HfSbTe (Immm) was studied in r2SCAN meta-GGA, where its volumetric mass density equals 9.31 g/cm^3, its formation energy ΔEcp relative to the most competing phases equals -2 meV/atom, its atomization energy per atom equals 4.46 eV atom⁻¹ and its density of states at the Fermi level equals 0.16 per eV per atom.

Within r2SCAN+rVV10, KSrBi (P63/mmc) is found to have an enthalpy of formation of -0.89 eV atom⁻¹.

NaAs4O6Br (C2/m) was studied in r2SCAN meta-GGA, where its ε∞ equals 3.79.

Within r2SCAN+rVV10, tetragonal barium peroxide (I4/mmm) is found to have a static εr of 13.0. When it is measured, the static permittivity is 10.7 (C11, at 2 MHz).

Within r2SCAN+rVV10, MgInCl3 (Pnma) is found to have a calculated VBM–CBM gap of 2.26 eV.

Te3SeO8 (P21) was studied in r2SCAN meta-GGA, where its ε∞ equals 5.01.

Within r2SCAN+rVV10, copper iodide-V is found to have a volumetric mass density of 6.06 g/cm^3, a formation energy ΔEcp relative to the most competing phases of 27 meV/atom and an atomization energy per atom of 2.96 eV atom⁻¹. Experiment gives CuI (F-43m) a cohesive energy of 2.65 eV per atom. Experiment gives CuI (marshite, sphalerite type, F-43m) a density of 5.71 g/cm³ (299 K, X-ray diffraction).

Within r2SCAN meta-GGA, rubidium hexafluorogermanate (P-3m1) is found to have a net magnetization of 0.00 μ_B/atom.

Cs2U2O7 (C2/m) (temperature: 300) was studied in Boltzmann equation in r2SCAN, where its mean κ_lat at T = 300 K obtained by solving the phonon Boltzmann equation with r2SCAN force constants equals 1.46 W/mK.

Within r2SCAN+rVV10, MgGa2Br8 (P-3) is found to have a calculated VBM–CBM gap of 3.02 eV.

ZnGa2O4 (Pbam) was studied in r2SCAN meta-GGA, where its enthalpy of formation equals -1.88 eV atom⁻¹.

Bi2ClF5 (Cm) was studied in optB86b-vdW, where its enthalpy of formation equals -2.26 eV atom⁻¹.

CsScSn (P4/nmm) was studied in r2SCAN meta-GGA, where its volumetric mass density equals 4.15 g/cm^3, its formation energy ΔEcp relative to the most competing phases equals 41 meV/atom and its atomization energy per atom equals 3.13 eV atom⁻¹.

MgGa2I4 (C2/m) was studied in r2SCAN+rVV10, where its volumetric mass density equals 4.75 g/cm^3, its formation energy ΔEcp relative to the most competing phases equals 64 meV/atom and its atomization energy per atom equals 2.63 eV atom⁻¹.

CaThAs2 (R-3m) was studied in HSE06 with spin-orbit coupling, where its ΔEg (smallest vertical gap minus band gap, HSE06 with SOC) equals 0.54 eV and its HSE06 band gap reduction due to spin-orbit coupling equals 0.13 eV.

MgCl2 (Pnma) (gap: HSE06, wavelength: 589, thickness: 500) was studied in an independent-particle absorption spectrum (r2SCAN+rVV10, shifted to HSE06's gap), where its calculated absorption onset relative to the band gap equals 0.11 eV, its polarization-dependent absorption edge shift equals 0.36 eV, its α(589 nm) equals 0.00 per μm, its maximum theoretical power conversion efficiency (PCE) of a solar absorber layer 500 nm thick equals 0.0 %, its RI at 589 nm equals 1.74 and its birefringence at a wavelength of 589 nm equals 0.019. Experimentally, MgCl2 (hexagonal) has a refractive index of 1.59 (at 589 nm, lower of two listed values).

Within r2SCAN meta-GGA, MgHf4Se8 (R-3m) is found to have an average volume per atom of 24.2 Å³/atom.

NaGaI3Br (P212121) was studied in r2SCAN+rVV10, where its volumetric mass density equals 4.20 g/cm^3, its formation energy ΔEcp relative to the most competing phases equals 14 meV/atom and its atomization energy per atom equals 2.62 eV atom⁻¹.

Au4Cd9 (I-43m) (no spin) was studied in r2SCAN meta-GGA, where its enthalpy of formation equals -0.11 eV atom⁻¹.

Within r2SCAN meta-GGA, ScTaO3F2 (Pba2) is found to have a volumetric mass density of 5.67 g/cm^3, a formation energy ΔEcp relative to the most competing phases of 33 meV/atom and an atomization energy per atom of 6.79 eV atom⁻¹.

Within r2SCAN meta-GGA, PbZrS3 (Pnma) is found to have a volumetric mass density of 5.58 g/cm^3, a formation energy ΔEcp relative to the most competing phases of 40 meV/atom and an atomization energy per atom of 4.79 eV atom⁻¹.

Within r2SCAN meta-GGA, SmAgTiO4 (P-421m) (remark: 4f levels left out) is found to have a calculated Eg (direct) of 1.97 eV.

Within r2SCAN+rVV10, Pt2SbTe2 (R3m) is found to have an enthalpy of formation of -0.39 eV atom⁻¹.

Within r2SCAN+rVV10, ScNiGe (Pnma) is found to have a volumetric mass density of 6.40 g/cm^3, a formation energy ΔEcp relative to the most competing phases of -64 meV/atom, an atomization energy per atom of 5.26 eV atom⁻¹ and a density of states at the Fermi level of 0.43 per eV per atom.